Calculated properties

amorphous In-Ga-Zn oxide (In:Ga:Zn = 4:2:3), Ga atom (bonded to 5 O at 1.85 to 2.31 Å), defect-free, quenched sample 6 | HSE06 on r²SCAN geometries (remark: such values missed their lab check; a learned potential made the glass) | C_Q(⁷¹Ga) 17.5 MHz
a-In–Ga–Zn–O with cation ratio In:Ga:Zn = 2:2:1, Ga atom (bonded to 4 O; 3.90 Å from the defect) at interstitial H (charge -1; as a hydroxyl; nearest metals In at 2.6 Å, In at 2.8 Å, In at 2.9 Å, Ga at 3.0 Å and In at 3.1 Å) | LAK on r²SCAN geometries (remark: such values missed their lab check; a learned potential made the glass; the structure isn't a minimum in HSE06; metals trap two of the electrons, and in HSE06 such forms are almost never as stable as charge +1; includes a lasting rearrangement of the glass) | C_Q(⁷¹Ga) 15.7 MHz
amorphous In-Ga-Zn oxide (In:Ga:Zn = 2:3:1), Ga atom (bonded to 5 O; 3.65 Å from the defect) at interstitial H (charge +1; as a hydroxyl; nearest metals Ga at 2.4 Å, Zn at 2.8 Å, In at 2.8 Å, In at 3.4 Å and In at 3.5 Å) | LAK on r²SCAN geometries (remark: such values missed their lab check; a learned potential made the glass) | C_Q(⁷¹Ga) 18.1 MHz
a-In–Ga–Zn–O with cation ratio In:Ga:Zn = 1:2:1, Ga atom (bonded to 4 O; to 5 O without the defect; 2.31 Å from the defect) at an O vacancy holding one H (charge +1; as H on metal; the missing O was bonded to 3 Ga; nearest metals Ga at 1.9 Å, Ga at 2.3 Å, Ga at 2.3 Å, Zn at 2.5 Å and Ga at 3.4 Å) | LAK on r²SCAN geometries (remark: such values missed their lab check; a learned potential made the glass) | C_Q(⁷¹Ga) -20.6 MHz
amorphous InGaZnO4, Ga atom (bonded to 5 O; 3.29 Å from the defect) at interstitial H (charge +1; as a hydroxyl; nearest metals Zn at 2.2 Å, Ga at 2.3 Å, In at 2.4 Å, In at 2.6 Å and Zn at 2.7 Å) | LAK on r²SCAN geometries (remark: such values missed their lab check; a learned potential made the glass) | C_Q(⁷¹Ga) -19.7 MHz
amorphous In-Ga-Zn oxide (In:Ga:Zn = 3:2:1), Ga atom (bonded to 4 O; 3.22 Å from the defect) at interstitial H (charge -1; as H on metal; nearest metals In at 1.7 Å, Zn at 2.8 Å, In at 3.1 Å, Ga at 3.2 Å and Ga at 3.2 Å) | LAK on r²SCAN geometries (remark: such values missed their lab check; a learned potential made the glass; usually not the lowest form at this charge) | C_Q(⁷¹Ga) -19.2 MHz
a-In–Ga–Zn–O with cation ratio In:Ga:Zn = 3:1:2, Ga atom (bonded to 5 O; 3.82 Å from the defect) at an O vacancy holding one H (charge +1; as H on metal; the missing O was bonded to 3 In and 1 Zn; nearest metals Zn at 2.0 Å, In at 2.2 Å, In at 2.5 Å, In at 2.5 Å and In at 3.6 Å) | HSE06 on r²SCAN geometries (remark: such values missed their lab check; a learned potential made the glass) | C_Q(⁷¹Ga) -14.2 MHz
amorphous In-Ga-Zn oxide (In:Ga:Zn = 1:4:1), Ga atom (bonded to 5 O; 3.09 Å from the defect) at an O vacancy holding one H (charge -1; as H on metal; the missing O was bonded to 1 In and 2 Ga; nearest metals Ga at 1.7 Å, In at 1.8 Å, Ga at 2.3 Å, Ga at 3.2 Å and Ga at 3.3 Å) | DFT (r2SCAN) (remark: such values missed their lab check; a learned potential made the glass; metals trap two of the electrons, and in HSE06 such forms are almost never as stable as charge +1) | C_Q(⁷¹Ga) -18.7 MHz | η (EFG) 0.14
amorphous Ga2O3, Ga atom (with a share of the trapped electrons; neighbours O at 1.86, 1.92 and 1.94 Å; nearest metal Ga at 2.41 Å; 2.48 Å from the defect) at interstitial H (charge -1; as a hydroxyl; nearest metals Ga at 2.5 Å, Ga at 2.6 Å, Ga at 2.6 Å, Ga at 2.7 Å and Ga at 3.0 Å) | LAK on r²SCAN geometries (remark: such values missed their lab check; a learned potential made the glass; metals trap two of the electrons, and in HSE06 such forms are almost never as stable as charge +1; the sign means little, as η is near 1) | C_Q(⁷¹Ga) 29.9 MHz | η (EFG) 0.92
Ga-Zn-O in the amorphous phase (Ga:Zn at. ratio 5:1), Ga atom (neighbours O at 1.85, 1.88, 1.89, 1.93 and 2.26 Å; nearest metal Ga at 3.08 Å; 3.48 Å from the defect) at interstitial H (charge +1; as a hydroxyl; nearest metals Ga at 2.3 Å, Ga at 2.4 Å, Zn at 2.4 Å, Ga at 2.7 Å and Ga at 2.8 Å) | HSE06 on r²SCAN geometries (remark: such values missed their lab check; a learned potential made the glass; the sign means little, as η is near 1) | C_Q(⁷¹Ga) -10.3 MHz | η (EFG) 0.98
In-Ga-O in the amorphous phase (In:Ga at. ratio 1:5), Ga atom (bonded to 5 O at 1.92 to 2.03 Å), defect-free, quenched sample 1 | LAK on r²SCAN geometries (remark: such values missed their lab check; a learned potential made the glass) | C_Q(⁷¹Ga) 19.8 MHz
Ga-Zn-O in the amorphous phase (Ga:Zn at. ratio 1:1), Ga atom (bonded to 4 O; 3.16 Å from the defect) at an O vacancy holding one H (charge -1; as H on metal; the missing O was bonded to 2 Ga and 2 Zn; nearest metals Ga at 1.5 Å, Ga at 1.6 Å, Zn at 1.9 Å, Zn at 2.4 Å and Zn at 2.9 Å) | HSE06 on r²SCAN geometries (remark: such values missed their lab check; a learned potential made the glass; metals trap two of the electrons, and in HSE06 such forms are almost never as stable as charge +1) | C_Q(⁷¹Ga) 22.5 MHz
a-In–Ga–Zn–O with cation ratio In:Ga:Zn = 5:1:3, Ga atom (bonded to 4 O; 3.81 Å from the defect) at an O vacancy (charge +2; the missing O was bonded to 3 In and 1 Zn; nearest metals In at 2.3 Å, In at 2.3 Å, Zn at 2.6 Å, In at 2.6 Å and In at 3.7 Å) | LAK on r²SCAN geometries (remark: such values missed their lab check; a learned potential made the glass) | C_Q(⁷¹Ga) 12.3 MHz
a-In–Ga–Zn–O with cation ratio In:Ga:Zn = 1:1:2, Ga atom (bonded to 4 O; 2.59 Å from the defect) at interstitial H (charge -1; as a hydroxyl; nearest metals Zn at 2.6 Å, Zn at 2.6 Å, Ga at 2.6 Å, Ga at 2.6 Å and In at 2.9 Å) | DFT (r2SCAN) (remark: such values missed their lab check; a learned potential made the glass; metals trap two of the electrons, and in HSE06 such forms are almost never as stable as charge +1; includes a lasting rearrangement of the glass) | C_Q(⁷¹Ga) 18.3 MHz | η (EFG) 0.65
In-Ga-O in the amorphous phase (In:Ga at. ratio 1:2), Ga atom (bonded to 4 O at 1.81 to 1.95 Å), defect-free, quenched sample 2 | LAK on r²SCAN geometries (remark: such values missed their lab check; a learned potential made the glass) | C_Q(⁷¹Ga) 21.3 MHz
amorphous In-Ga-Zn oxide (In:Ga:Zn = 2:1:1), Ga atom (bonded to 4 O; 3.73 Å from the defect) at interstitial H (charge +1; as a hydroxyl; nearest metals Zn at 2.6 Å, In at 2.6 Å, In at 2.6 Å, Zn at 3.0 Å and Ga at 3.0 Å) | HSE06 on r²SCAN geometries (remark: such values missed their lab check; a learned potential made the glass) | C_Q(⁷¹Ga) -18.1 MHz
In-Ga-O in the amorphous phase (In:Ga at. ratio 1:1), Ga atom (bonded to 4 O at 1.81 to 1.89 Å), defect-free, quenched sample 3 | HSE06 on r²SCAN geometries (remark: such values missed their lab check; a learned potential made the glass) | C_Q(⁷¹Ga) -22.4 MHz
a-In–Ga–Zn–O with cation ratio In:Ga:Zn = 1:3:6, Ga atom (with a share of the trapped electrons; neighbours O at 1.83, 1.83 and 1.93 Å; nearest metal Zn at 2.64 Å; 1.58 Å from the defect) at an O vacancy (charge 0; the missing O was bonded to 1 Ga and 3 Zn; nearest metals Ga at 1.6 Å, Zn at 1.6 Å, Zn at 1.9 Å, Zn at 2.5 Å and Zn at 3.3 Å) | DFT (r2SCAN) (remark: such values missed their lab check; a learned potential made the glass) | C_Q(⁷¹Ga) 16.4 MHz | η (EFG) 0.73
amorphous In-Ga-Zn oxide (In:Ga:Zn = 1:3:2), Ga atom (neighbours O at 1.87, 1.88 and 1.89 Å; H at 1.56 Å; nearest metal Ga at 2.97 Å; 1.56 Å from the defect) at an O vacancy holding one H (charge +1; as H on metal; the missing O was bonded to 1 In, 1 Ga and 2 Zn; nearest metals Ga at 1.7 Å, Zn at 2.1 Å, Zn at 2.3 Å, In at 2.8 Å and Ga at 3.5 Å) | DFT (r2SCAN) (remark: such values missed their lab check; a learned potential made the glass) | C_Q(⁷¹Ga) 17.8 MHz | η (EFG) 0.85
Ga-Zn-O in the amorphous phase (Ga:Zn at. ratio 1:2), Ga atom (bonded to 4 O; to 5 O without the defect; 2.36 Å from the defect) at an O vacancy (charge +2; the missing O was bonded to 2 Ga and 2 Zn; nearest metals Zn at 1.6 Å, Zn at 2.1 Å, Ga at 2.4 Å, Ga at 2.9 Å and Zn at 3.1 Å) | HSE06 on r²SCAN geometries (remark: such values missed their lab check; a learned potential made the glass; includes a lasting rearrangement of the glass) | C_Q(⁷¹Ga) 13.1 MHz
amorphous Ga-Zn oxide (Ga:Zn = 2:1), Ga atom (bonded to 4 O at 1.81 to 1.89 Å), defect-free, quenched sample 2 | r²SCAN with semicore states (remark: such values missed their lab check; a learned potential made the glass) | C_Q(⁷¹Ga) 17.4 MHz
a-In–Ga–Zn–O with cation ratio In:Ga:Zn = 4:1:1, Ga atom (bonded to 4 O; to 5 O without the defect; 3.37 Å from the defect) at an O vacancy (charge +2; the missing O was bonded to 3 In and 1 Ga; nearest metals Ga at 1.6 Å, In at 2.1 Å, In at 2.5 Å, In at 2.8 Å and In at 3.3 Å) | DFT (r2SCAN) (remark: such values missed their lab check; a learned potential made the glass) | C_Q(⁷¹Ga) 23.5 MHz | η (EFG) 0.51